Calculations on SrLi2O2 in I41/amd, tetragonal with HSE yield an average volume per atom of 13.6 A^3/atom.

Calculations on ordered Sr3Sn0.5Si0.5O in P4/mmm, tetragonal (superlattice period 1 + 1) with MACE-MPA-0 (machine-learned potential) yield an average volume per atom of 26.6 A^3/atom.